DFT results

formula, case, theory, total spin moment per cell [μ_B], maximum local spin moment [μ_B]
PtOF2, "Se substituting for F (2-fold site) in a sheet, 1 in 16", LDA, 0.945, 0.527